{"compound": "sodium gold phosphide NaAu2P", "space_group": "I4_1/amd", "method": "r²SCAN+rVV10", "density [g/cm³]": 8.84, "formation energy with respect to competing phases [meV atom⁻¹]": -20, "E_coh per atom [eV atom⁻¹]": 3.41}
{"compound": "KTlTe3", "space_group": "Imm2", "method": "r²SCAN+rVV10", "density [g/cm³]": 5.95, "formation energy with respect to competing phases [meV atom⁻¹]": 8, "E_coh per atom [eV atom⁻¹]": 2.69}
{"compound": "TaNi2 intermetallic", "space_group": "I4/mmm", "method": "GGA-PBE", "density [g/cm³]": 12.45, "formation energy with respect to competing phases [meV atom⁻¹]": -3, "E_coh per atom [eV atom⁻¹]": 6.23, "N(EF) [per eV per atom]": 0.44}
{"compound": "D023 titanium trialuminide", "experimental value": "TiAl3 (D0_22, I4/mmm): density 3.369 g/cm³", "method": "r2SCAN meta-GGA", "density [g/cm³]": 3.44, "formation energy with respect to competing phases [meV atom⁻¹]": -69, "E_coh per atom [eV atom⁻¹]": 4.31, "N(EF) [per eV per atom]": 0.32}
{"compound": "δ-niobium dihydride", "experimental value": "cohesive energy 4.13 eV per atom", "method": "r²SCAN+rVV10", "density [g/cm³]": 6.75, "formation energy with respect to competing phases [meV atom⁻¹]": -34, "E_coh per atom [eV atom⁻¹]": 4.10, "N(EF) [per eV per atom]": 0.31}
{"compound": "Ag3Ta3O6(BO3)2", "space_group": "P-62m", "method": "r2SCAN meta-GGA", "density [g/cm³]": 7.13, "formation energy with respect to competing phases [meV atom⁻¹]": 57, "E_coh per atom [eV atom⁻¹]": 6.23}
{"compound": "erbium orthoaluminate", "space_group": "P6_3/mmc", "method": "r2SCAN meta-GGA", "density [g/cm³]": 7.02, "formation energy with respect to competing phases [meV atom⁻¹]": 98}
{"compound": "rubidium gold chloride Rb2Au2Cl5", "space_group": "P-1", "method": "rev-vdW-DF2", "density [g/cm³]": 4.05, "formation energy with respect to competing phases [meV atom⁻¹]": 63, "N(EF) [per eV per atom]": 0.05}
{"compound": "calcium platinum silicide CaPt2Si", "space_group": "P6_222", "method": "r2SCAN meta-GGA", "density [g/cm³]": 9.86, "formation energy with respect to competing phases [meV atom⁻¹]": 12, "E_coh per atom [eV atom⁻¹]": 5.60, "N(EF) [per eV per atom]": 0.38}
{"compound": "lanthanum nickel borocarbide", "space_group": "I4/mmm", "method": "r2SCAN meta-GGA", "density [g/cm³]": 6.90, "formation energy with respect to competing phases [meV atom⁻¹]": 3, "E_coh per atom [eV atom⁻¹]": 6.01, "N(EF) [per eV per atom]": 0.36}
{"compound": "Li3IrPd2 intermetallic", "space_group": "P-6m2", "method": "r2SCAN meta-GGA", "density [g/cm³]": 8.71, "N(EF) [per eV per atom]": 0.45}
{"compound": "L12 Ni3Sn", "space_group": "Pm-3m", "method": "r2SCAN meta-GGA", "density [g/cm³]": 9.76, "formation energy with respect to competing phases [meV atom⁻¹]": 6, "E_coh per atom [eV atom⁻¹]": 4.43, "N(EF) [per eV per atom]": 0.53}
{"compound": "barium molybdenum nitride BaMo2N4", "space_group": "Pmn2_1", "method": "r2SCAN meta-GGA", "density [g/cm³]": 4.63, "E_coh per atom [eV atom⁻¹]": 5.32, "N(EF) [per eV per atom]": 0.345}
{"compound": "scandium zirconium nitride ScZrN2", "space_group": "R-3m", "method": "r2SCAN meta-GGA", "density [g/cm³]": 5.82, "formation energy with respect to competing phases [meV atom⁻¹]": 12, "E_coh per atom [eV atom⁻¹]": 6.91, "N(EF) [per eV per atom]": 0.24}
{"compound": "silver lutetium sulfide AgLuS2", "space_group": "R-3m", "method": "r²SCAN+rVV10", "density [g/cm³]": 7.08, "formation energy with respect to competing phases [meV atom⁻¹]": 22, "E_coh per atom [eV atom⁻¹]": 4.97}
{"compound": "thallium tantalum selenide TlTaSe2", "space_group": "P6_3/mmc", "method": "GGA-PBEsol", "density [g/cm³]": 9.39, "N(EF) [per eV per atom]": 0.47}